Computed values

| formula | space group | case | method | remark | work function [eV] |
|---|---|---|---|---|---|
| (110)-oriented Ti2Ni surface | Cmcm | thickness t = 8.5 Å | LDA | - | 4.08 |
| RbTeF6 | - | (11-20)-oriented film, ≈8-Å-thick layer with the outermost F substituted by Br, indices in the ordered crystal's lattice basis | PBEsol | - | 6.87 |
| (0001)-oriented Ca4Ag2Ga surface | R-3m | thickness t = 8.3 Å | optPBE-vdW | - | 2.85 |
| PdCuZnAl | F-43m | (110) surface, 8.4 Å film | PBEsol | doubtful: the k-mesh, or the interpolation on it, may be too coarse | 4.78 |
| (010)-oriented Sr2ZnGa2 surface | C2/m | thickness t = 4.7 Å | HSE06 | - | 2.61 |
| (0001)-oriented MoPt3Pd3 surface | P63/m | thickness t = 9.0 Å | vdW-DF-cx | - | 5.39 |
| (11-20)-oriented YZrHCl surface | R3m | thickness t = 5.3 Å | PBEsol | - | 3.07 |
| (110)-oriented Ni3Ga2Al surface | P4/mmm | thickness t = 6.1 Å | PBEsol | - | 4.79 |
| (11-20)-oriented HfZr2NbN4 surface | R-3m | thickness t = 6.4 Å | r²SCAN+SOC | - | 3.07 |
| (110)-oriented SrSc4Ni5 surface | P4/mmm | thickness t = 9.0 Å | HSE06 | - | 3.06 |
| (110)-oriented TiRu3RhAl3 surface | P4mm | thickness t = 8.5 Å | PBEsol | - | 4.71 |
| (100)-oriented YRuSi surface | P4/nmm | thickness t = 18.7 Å | HSE06 | - | 3.69 |